Simulation summary

When the reaction OH(surface) + HBr(g) → Br(surface) + H2O(g) on partially Br-exchanged AlN(10-10) (6.5 OH per nm² replaced by Br), originally with one OH on each top Al and one H on each top N (0.93 nm² slab cell) is calculated with r2SCAN+rVV10 (remark: not checked against measurements; the starting surface has a lower form), the coverage-averaged reaction energy, 0 → this coverage is 0.15 eV and the average reaction energy from 4.3 per nm² to this coverage is 0.47 eV.
When the ligand transfer F* + HCOOH → HCOO* + HF, which hands HCOO to a top Sc atom (originally bonded to 5 F) on ScF3(100) at its fivefold site (1.62 nm² cell) is calculated with r2SCAN+rVV10 (remark: the product has a lower form), the bond length of the newly formed O–Sc bond in the product state is 2.15 Å.
When a surface W atom (bonded to 10 W, and to F of the adsorbate; level with the adsorbate-free surface's top heavy atom; one of 8 alike) beside the adsorbed product of the step WF4* → WF3* + F* (earlier: WF6 dissociates at its bond to F, then the fragment gives F to the face) on bare W(110) (coverage 0.88 per nm²) is calculated with r2SCAN on r2SCAN+rVV10 geometries (remark: the product may have lower forms), the net Bader charge of the tungsten atom in the ground state is 0.24 e, the final-state partial charge on W from Bader analysis, including the charge of the core hole is -0.30 e and the highest minus lowest initial-state W 4f7/2 core-level shift (CLS) among like atoms is 0.17 eV.
When the band of the antisymmetric Si-N stretch of NH bonded to two Si (one mode per cell) at the reacting site before the step Ru(dmbd)(CO)3 → Ru(dmbd)(CO)2* + CO (dmbd = 2,3-dimethylbutadiene) on NH₂/NH-terminated β-Si₃N₄(0001) (6.0 NH₂ nm⁻², 6.0 NH nm⁻²) (1.5 nm² per periodic cell) is calculated with rev-vdW-DF2, the mean bond length ⟨r⟩ of the stretching bonds is 1.718 Å.
We ran DFT-r2SCAN on a Ga atom (neighbours O at 1.85, 1.88, 1.94 and 1.95 Å; H at 1.77 Å; nearest metal Ga at 2.93 Å; 1.77 Å from the defect) at interstitial H (charge -1; as H on metal; nearest metals Ga at 1.8 Å, In at 2.1 Å, In at 2.3 Å, In at 3.0 Å and Ga at 3.3 Å) in amorphous indium gallium oxide with an atomic In:Ga ratio of 1:1 (remark: not checked against measurements; a learned potential made the glass; usually not the lowest form at this charge; without the cell's charged background, about 0.2 eV higher per unit of positive charge; with the core hole its sign may differ) and found that its initial-state chemical shift of the Ga 1s binding energy from its mean in the defect-free film is -0.28 eV and its initial-state Ga 1s core-level binding energy shift relative to the same atom in the defect-free structure is -0.20 eV.
We ran HISS on F on the O site complexed with the H interstitial in sapphire (alumina) (total magnetic moment 0 μB for q = +2 and 1 μB for q = +1, metastable configuration at q = +2) (remark: one charge is never the lowest (negative U); the pair isn't bound at some charges; one vibration describes it poorly; from an extrapolated curve; such values missed their lab check) and found that its dimensionless Huang–Rhys coupling constant S for the defect relaxing in charge state +1 from its charge +2 geometry is 61.
When the reaction CO2* → CO* + O* on Ni/Si-terminated NiSi(111) precovered with 8.6 CO per nm² (1.16 nm² cell) is calculated with RPBE//rev-vdW-DF2 (remark: not checked against measurements; the layer rearranges into a higher form than its reference, and a lower one may exist; the surface itself rearranges), the ΔrE for separately adsorbed species is -0.31 eV.
We ran ωB97M-V/SMD//B3LYP-D4 with no outer waters and a literature proton hydration energy on the aqueous equilibrium [B(C3H3O4)(OH)2(H2O)] ⇌ [B(C3H2O4)(OH)2]⁻ + H2O + H⁺ (ligand, in any protonation state: malonate) (remark: this method missed its lab check; the method's mean absolute error on like measurements is 4.1 log units) and found that its negative base-10 logarithm of the acid dissociation constant at 25 °C is -7.8 and its standard molar Gibbs energy of reaction at 25 °C is -44.6 kJ mol⁻¹.
We ran HSE06-D3(BJ)//r2SCAN+rVV10 on the etch step (*O)SiF3 + HF(g) → *OH + SiF4(g) (HF breaking the last Si-O back bond; once the site has reacted with 3 HF) on bare α-quartz SiO2(0001), closed by siloxane bridges (1.44 nm² cell) (remark: one edge is a state of the slab's back) and found that its theoretical band gap of the thin slab before the reaction step, including surface states is 7.43 eV, its vacuum-aligned HOMO level of the starting slab is -9.52 eV, its pre-reaction lowest unoccupied energy level of the slab with respect to vacuum is -2.09 eV, its theoretical electronic gap of the thin slab model at the TS geometry, counting surface states is 7.41 eV, its theoretical gap between the highest occupied and lowest unoccupied levels of the thin slab, surface states included, after the step and loss of any gaseous product is 7.26 eV and its slab HOMO energy vs. vacuum after reaction, with any gas-phase product removed is -9.16 eV.
When the band of the antisymmetric C-H stretch of CH3 bonded to Al (2 modes per cell) at the reacting site before the step Cl* + AlMe2* → AlMe2Cl (earlier: AlMe2Cl monomer dissociates at its bond to Cl) on pristine Ir(111) (1.0 nm² per periodic cell) is calculated with r2SCAN+rVV10 (remark: such values missed their lab check in r2SCAN+rVV10), the harmonic freq. (intensity-weighted avg.) is 3098 cm^-1, the ν_anh (Morse estimate) is 2971 cm^-1 and the harmonic frequency with H replaced by D is 2291 cm^-1.
When one impact of a neutral 5 eV O atom on one-layer-thick 2D MoS₂ (normal-incidence trajectory aimed 0.1 Å off the highest Mo, 1.77 Å from one top-layer S and 1.80 Å from another, slab at 0 K, depths from the highest host atom, positive downward) is calculated with r2SCAN molecular dynamics (remark: the total energy wasn't well conserved; one trajectory, not a mean), the E_kin of the slab at 73.6 fs is 2.22 eV, the E_kin of the slab at 94.7 fs is 2.01 eV, the E_kin of the slab at 220 fs is 4.64 eV, the E_kin of the slab at 303 fs is 2.91 eV, the E_kin of the slab at 410.3 fs is 2.19 eV and the E_kin of the slab at 564.8 fs is 3.49 eV.
We ran DFT-r2SCAN on phosphorus at the coincidence-lattice interface between Cu(111) and the C-terminated (-1-1-1) face of cubic 3C-SiC (0.72 nm² of interface per solute atom, surface cell ratio 13:9, relative rotation 13.9°, residual SiC strain -1.4% / -1.4%) (remark: not checked against measurements; an idealized interface, with no sites tried inside the SiC) and found that its segregation energy at the most stable site, relative to a substitutional site in bulk Cu (negative = favorable segregation) is -0.86 eV.
When the arsenic vacancy (V_As) close to the interface of gallium-terminated GaAs(001) with Al₂O₃ (d = 4.7 Å from interface 1 on the GaAs side, upper GaAs (001) face with cation termination contacting Al₂O₃, 4×Ga coordination) is calculated with DFT-HSE06 (remark: one site in one model; shallow levels aren't counted; the defect moves or rebonds away from this site), the stable charge state at the VBM of GaAs is 1 e and the stable charge q at the GaAs conduction-band edge Fermi level position is -3 e.
We ran harmonic transition-state theory on rev-vdW-DF2 on N₂H₄* → NH₂NH* + H* on Mo(321) already carrying 2.7 × 10¹⁴ CH₂CHCH₂/cm² (slab cell with a surface area of 1.11 nm²) (remark: this method missed its lab check on clean surfaces' barriers) and found that its 300 °C reverse rate constant per site at unit coverages, log10(k/s⁻¹) is 0.7.
We ran HISS on a Si dangling bond with three N back-bonds plus an added F atom near the interface between Si₃N₄ and the polar faces of GaN (amorphous Si₃N₄ on GaN(000-1) (N face), interface no. 2, 1.0 Å from the interface into the Si₃N₄) (remark: one site in one model; the site was built around H, so may be tight; a lower structure may be missing; not checked against measurements) and found that its binding energy with respect to atomic F (positive = exothermic binding), q = 0 → 0 is 6.79 eV, its binding energy relative to an isolated F atom (positive if bound) with the Fermi level at the valence band maximum of GaN is 4.86 eV, its energy gain on capture of a neutral F atom from vacuum (Fermi level at the centre of the GaN gap, positive if exothermic) is 5.45 eV and its energy cost of removing the bound F as a free atom with EF at the conduction band edge of GaN is 6.52 eV.
We ran HSE06 on r2SCAN geometries on a Ga atom (bonded to 4 O; 3.76 Å from the defect) at an O vacancy holding one H (charge +1; as H on metal; the missing O was bonded to 2 Ga and 1 Zn; nearest metals Ga at 1.7 Å, Ga at 2.2 Å, Zn at 2.7 Å, Ga at 2.9 Å and Ga at 3.5 Å) in amorphous InGaZnO_x (In/Ga/Zn molar ratio 1/4/1) (remark: such values missed their lab check; a learned potential made the glass; the sign means little, as η is near 1) and found that its quadrupole interaction constant C_Q of the ⁷¹Ga nucleus is 20.0 MHz.
When NH₂NH* on dmpd-precovered Ru(0001) (1.3 dmpd/nm²) (1.59 nm² cell, dmpd: 2,4-dimethylpentadienyl) is calculated with rev-vdW-DF2 (remark: this method missed its lab check on clean surfaces; the clean surface's cell may differ in width), the coverage-induced change in adsorption energy from the clean surface (positive if weaker) is 0.30 eV.
We ran DFT-r2SCAN on B on the Si site complexed with an O vacancy in sinoite (disilicon dinitride oxide) (global-minimum configuration found for each charge state) (remark: not checked against measurements) and found that its (0/1-) charge transition level above the VBM is 3.28 eV, its pressure coefficient of ε(0/-1) − EV is 9 meV/GPa and its rate of change with pressure of EC − ET for the (0/-1) level is 58 meV/GPa.
When Ni on the Ga site in wurtzite gallium nitride (defect conc. 1E20/cm3, q = -1, 2 unpaired e⁻, directional avg., excl. free-carrier scattering) is calculated with r2SCAN + T-matrix and Boltzmann transport (remark: this method missed its lab check on dopants that give free carriers; the defect's scattering is probably a little low; leaves out scattering by the defect's spin or reorientation), the LTC at 300 K with a 20 nm boundary MFP is 17.9 W/(m K), the LTC at 300 K with a 100 nm boundary MFP is 42.2 W/(m K) and the LTC at 300 K with a 1000 nm boundary MFP is 80.4 W/(m K).
We ran harmonic transition-state theory on RPBE//rev-vdW-DF2 on the reaction H2O2* → OOH* + H* on Rh(111) precovered with 2.5 Me-amd per nm² (1.57 nm² cell, Me-amd: N,N'-dimethylacetamidinate) (remark: any barrier to entering the layer is left out; may be too fast, as any rise to the separated fragments isn't counted; a reactant or product has no intact minimum) and found that its log10(reaction probability per collision from the gas) at 300 °C, site blocking by the layer ignored is -7.2.
We ran HSE06 on r2SCAN geometries on an O atom (of a hydroxyl; neighbours Zn at 1.91 Å (which has 4 O), In at 2.16 Å (5 O), In at 2.17 Å (6 O); H at 1.073 Å; 1.07 Å from the defect) at interstitial H (charge +1; as a hydroxyl; nearest metals Zn at 2.4 Å, Zn at 2.5 Å, In at 2.6 Å, In at 2.7 Å and In at 2.7 Å) in amorphous indium zinc oxide with an atomic In:Zn ratio of 1:3 (remark: such values missed their lab check; a learned potential made the glass) and found that its ¹⁷O QCC (C_Q) is 2.17 MHz and its electric field gradient asymmetry parameter is 0.17.
We ran r2SCAN+rVV10//rev-vdW-DF2 on tmeda adsorbed on Al-terminated NiAl(100) (tmeda: tetramethylethylenediamine) (remark: the same calculation in rev-vdW-DF2 missed its lab check) and found that its energy of adsorption (negative = exothermic) is -1.89 eV and its E_f [CH₄(g)/NH₃(g)/H₂(g) reference] is 4.60 eV.
We ran DFT (LDA) on antipolar orthorhombic (Pbca) ZrO2 with Y on 12.5% of the cation sites and compensating vacancies on 3.12% of the O sites (clamped to the polar phase's (001) plane at +2% biaxial strain, in its own lowest orientation, one quasi-random Zr28Y4O62 cell) (remark: not checked against measurements; a more distorted form of the stress-free polar phase is lower) and found that its relative energy (polar Pca2_1 film = 0) is -30.2 meV per formula unit.
We ran RPBE on indium nitride (InN) (P6₃mc) (WZ, (0001)[1-100] shear loading, other σij = 0) (remark: not checked against measurements) and found that its shear strain (engineering) at peak stress is 35 %.
We ran DFT-HSE06 on Pd on the Ge site in Ge₄S₃Se (P-1) (ordered alloy, Wyckoff 2i, site coordination 2 S + 1 Se, d_avg = 2.48 Å) and found that its PL band width W(300 K) for hole capture by the -2 state is 0.32 eV.
When the etch step (*Si)SiF3 + Cl(g) → *Si• + SiClF3(g) (Cl• breaking the last Si-Si back bond; once the site has reacted with 2 F2) on Si(100)-(2×1) slab fully F-capped at the dimers, one F per dimer atom (1.18 nm² slab cell) is calculated with HSE06-D3(BJ)//r2SCAN+rVV10 with a ωB97M-V cluster correction (remark: r2SCAN+rVV10 missed its lab check on barriers; a barrierless path may exist; its electronic state is in doubt; semilocal DFT tends to lower or remove radicals' barriers; without the halogen atom's spin-orbit coupling), the ETS − E_separated reactants is 0.31 eV.
We ran rev-vdW-DF2 on an ordered monolayer of the alcohol C12H26O (R-OH → RO* + H*, R = dodecyl, H* on a surface anion) on pristine (110) surface of rutile GeO₂ (grafting density 4.2 molecules/nm², 3 per simulation cell) (remark: this kind of calculation missed its lab check; sensitive to the slab's thickness; protons moved, so the layer isn't quite the equation's product) and found that its adlayer thickness from the outermost atom of the uncoated surface to that of the adsorbates, disregarding hydrogen is 12.2 Å.
When La on the Zr site complexed with Ti on the Zr site in monoclinic zirconia (global-minimum configuration found for each charge state) is calculated with DD-r2SCAN (remark: not checked against measurements), the defect relaxation volume in charge state -2 at EF = E_VBM is 13.9 Å3 and the relaxation volume in charge state -2 with the Fermi level at the conduction band minimum is 13.3 Å3.
When a W interstitial in tungsten disilicide (WSi₂) (I4/mmm) is calculated with RPBE (remark: the same calculation in r2SCAN missed its lab check on diffusion in compounds; its lowest form is W on Si's site plus Si interstitial; a lower path may exist), the Em in the basal plane is 1.54 eV, the transition-state energy for basal-plane migration, referenced to the unreconstructed defect is 0.01 eV, the Em along c is 2.61 eV and the energy of the saddle point for c-axis diffusion above the unreconstructed defect configuration is 1.08 eV.
We ran LC-ωPBE-D3(BJ)/SMD//B3LYP-D4 on B–O bond scission by F⁻(aq) in the B(OH)₂–OSi(OH)₃ cluster model of borosilicate glass (1 M etchant, 6 more waters treated explicitly, associative channel) (remark: this method missed its lab check) and found that its free energy of activation ΔG_act (25 °C, max. rise from reactants or any prior minimum) is 59.0 kJ mol⁻¹ and its log10 of the Eyring rate constant per bond (s⁻¹) at 25 °C and 1 M etchant is 2.5.
We ran LAK on r2SCAN geometries on Zn2SnO4 (P4122) with Sb on 25% of the Sn sites (3.1×10²¹ cm⁻³) (periodic array of neutral dopants, at the undoped r2SCAN lattice, no spin-orbit coupling) (remark: the same calculation in HSE06 missed its lab check) and found that its Burstein–Moss shift of the undoped host at the same electron concentration in the rigid-band approximation is 1.902 eV, its optical effective mass of the undoped host in the rigid-band approximation at the same electron concentration is 0.575 m0 and its rigid-band unscreened plasma energy of the pristine host at equal electron density is 2.72 eV.
We ran LAK with a full core hole on r2SCAN geometries on an O atom (of a hydroxyl; neighbours Ga at 1.91 Å (which has 5 O), Zn at 1.94 Å (4 O); H at 0.975 Å; 0.97 Å from the defect) at interstitial H (charge +1; as a hydroxyl; nearest metals Zn at 2.3 Å, Ga at 2.4 Å, Ga at 2.9 Å, Zn at 3.0 Å and Ga at 3.1 Å) in amorphous gallium zinc oxide with an atomic Ga:Zn ratio of 2:1 (convolved with a 1 eV broadening function, energies calibrated on the observed peak of ZnO) (remark: such values missed their lab check; a learned potential made the glass; includes a lasting rearrangement of the glass) and found that its O K-edge XANES onset energy at σ = 0.25 Mb is 533.86 eV, its O K-edge XAS centroid (528–548 eV) is 539.63 eV, its E_peak (O K-edge XAS, peak 1 of 2) is 536.8 eV and its energy position of oxygen K-edge XANES peak 2 of 2 is 542.6 eV.